Within HSE06+D3(BJ)//r²SCAN+rVV10, an adsorbed Rh cluster of 6 atoms on fluorinated alpha-Al$_2$O$_3$ (0001) having 15.3 F/nm² in bridging positions (lowest form found, unreacted with the surface) (remark: the same calculation in r2SCAN+rVV10 missed its lab check; the program warned about an electronic state; its magnetic state differs between methods) is found to have a binding energy per atom against isolated adatoms (positive if bound) of 2.05 eV, a binding energy per atom against free atoms (positive if bound) of 2.40 eV and an energy to split into adsorbed clusters of 4 and 2 atoms of 4.05 eV.
Within rev-vdW-DF2, Co_2 on Si(100)-(2×1) fully terminated by F at one F per dimer atom (lowest form found, including any reaction with the surface) (remark: the same calculation in r2SCAN+rVV10 missed its lab check; an atom lies within the surface; it reacts with the surface, and a lower structure may well be missing) is found to have a binding energy per atom against isolated adatoms (positive if bound) of 0.03 eV, an energy per atom relative to the bulk metal of 0.93 eV and a binding energy per atom against free atoms (positive if bound) of 4.24 eV.